{"compound": "Na1 Sb1 Zn1", "space_group": "P4/nmm, No. 129", "system": "(100)-oriented surface, 4.4 Å film", "method": "PBEsol", "E_vac − E_VBM [eV]": 3.34}
{"compound": "Br1 Sb1 Sr1", "space_group": "Fdd2, No. 43", "system": "(100)-oriented surface, 6.2 Å film", "method": "rSCAN", "remark": "doubtful: the cells may differ in a second way, such as a distortion that only some of them made, so their differences needn't come from the stated change", "E_vac − E_VBM [eV]": 4.33}
{"compound": "FeB-type LaSi", "system": "(010)-oriented surface, 4.0 Å film", "method": "PBEsol", "E_vac − E_VBM [eV]": 2.65}
{"compound": "Ga2 In1 P1 Sb2", "space_group": "Imm2, No. 44", "system": "(010)-oriented surface, 4.3 Å film", "method": "HSE06", "E_vac − E_VBM [eV]": 4.86}
{"compound": "As", "space_group": "Cmce, No. 64", "system": "freestanding sheet, 1 layer", "method": "LDA", "E_vac − E_VBM [eV]": 4.36}
{"compound": "S1 Se1 Sn1", "space_group": "P63mc, No. 186", "system": "freestanding sheet, 1 layer", "method": "LDA", "remark": "doubtful", "E_vac − E_VBM [eV]": 6.44}
{"compound": "As2 Br2 Hf1 Ti1", "space_group": "Pm, No. 6", "system": "freestanding sheet, 2 layers", "method": "HSEsol", "remark": "doubtful", "E_vac − E_VBM [eV]": 4.65}
{"compound": "Ga1 Te1", "system": "freestanding sheet", "method": "HSE06@PBE", "E_vac − E_VBM [eV]": 5.68}
{"compound": "Mg2 Te5 Zn3", "space_group": "R3m, No. 160", "system": "(010)-oriented surface, 6.6 Å film", "method": "HSE06+D3(BJ)-ATM", "E_vac − E_VBM [eV]": 5.98}
{"compound": "α-quartz-type BeF2", "system": "(0001)-oriented surface, 7.0 Å film", "method": "r2SCAN", "E_vac − E_VBM [eV]": 10.19}
{"compound": "In1 S1", "system": "freestanding sheet", "method": "PBE", "E_vac − E_VBM [eV]": 6.39}
{"compound": "Zn4SSeTe2", "space_group": "P3m1", "system": "(11-20) surface, 6.1 Å film", "method": "PBEsol", "E_vac − E_VBM [eV]": 5.63}
{"compound": "As1 Br1 Zn2", "space_group": "R3m, No. 160", "system": "(11-20)-oriented surface, 8.1 Å film", "method": "r2SCAN+rVV10", "E_vac − E_VBM [eV]": 5.52}
{"compound": "Cu1 Li1 O2", "space_group": "C2/m, No. 12", "system": "(100)-oriented surface, 5.0 Å film", "method": "PBEsol", "E_vac − E_VBM [eV]": 6.13}
{"compound": "As1 Fe1 S1", "space_group": "P21/c, No. 14", "system": "(010)-oriented surface, 14.0 Å film", "method": "PBEsol", "remark": "doubtful", "E_vac − E_VBM [eV]": 4.77}
{"compound": "ilmenite-type LiTaO3", "system": "(0001)-oriented surface, 9.7 Å film", "method": "PBE", "E_vac − E_VBM [eV]": 6.75}
{"compound": "Ge1 Sb2 Te4", "space_group": "R3m, No. 160", "system": "freestanding sheet, 1 layer", "method": "SCAN", "remark": "doubtful", "E_vac − E_VBM [eV]": 4.68}
{"compound": "trirutile-type Li2TiF6", "system": "(001)-oriented surface, 9.1 Å film", "method": "PBE", "E_vac − E_VBM [eV]": 8.42}
{"compound": "TiSnS4", "system": "sheet", "method": "r2SCAN", "E_vac − E_VBM [eV]": 6.74}
{"compound": "Al7GaTe4Se4", "system": "sheet", "method": "PBEsol", "E_vac − E_VBM [eV]": 5.16}
{"compound": "Al1 Ga1 O3", "system": "(100) surface slab, about 12 Å thick (on the ordered crystal's own axes), with In for the outermost Al", "method": "revPBE", "E_vac − E_VBM [eV]": 6.47}
{"compound": "cotunnite-type ThS2", "system": "(001)-oriented surface, 8.6 Å film", "method": "LDA", "E_vac − E_VBM [eV]": 6.88}
{"compound": "Zn2SO", "space_group": "Cm", "system": "(010) surface, 10.4 Å film", "method": "PBE", "E_vac − E_VBM [eV]": 6.15}
{"compound": "Mo1 Na1 O2", "space_group": "R-3m, No. 166", "system": "(11-20)-oriented surface, 5.7 Å film", "method": "PBEsol", "E_vac − E_VBM [eV]": 2.08}
{"compound": "Mg1 Te1", "space_group": "P6422, No. 181", "system": "(10-10)-oriented surface, 6.5 Å film", "method": "MS2", "E_vac − E_VBM [eV]": 5.53}
{"compound": "Ga1 O6 Sr2 Ta1", "space_group": "I4/m, No. 87", "system": "(100)-oriented surface, 11.1 Å film", "method": "r2SCAN", "E_vac − E_VBM [eV]": 6.10}
{"compound": "tetragonal GeO2", "system": "(100)-oriented surface, 6.6 Å film", "method": "PBEsol", "E_vac − E_VBM [eV]": 8.49}
{"compound": "perovskite NaSbO3", "space_group": "Pnma", "system": "(100) surface, 8.2 Å film", "method": "HSE06@PBE", "E_vac − E_VBM [eV]": 7.52}
{"compound": "altaite (PbTe)", "system": "(001)-oriented surface, 16.4 Å film", "method": "r2SCAN+rVV10", "E_vac − E_VBM [eV]": 4.82, "expt.": "PbTe (Fm-3m): ionisation energy = 5 eV (photoemission threshold)"}
{"compound": "Li2TaNbO6", "space_group": "R-3", "system": "(11-20) surface, 7.8 Å film", "method": "HSE06@PBE", "E_vac − E_VBM [eV]": 8.11}
{"compound": "Cd2 P2 Sr1", "space_group": "P-3m1, No. 164", "system": "(0001)-oriented surface, 14.6 Å film", "method": "PW91", "E_vac − E_VBM [eV]": 4.20}
{"compound": "Al1 N3 Sc1 Y1", "space_group": "P3m1, No. 156", "system": "(11-20)-oriented surface, 6.3 Å film", "method": "LDA", "E_vac − E_VBM [eV]": 3.64}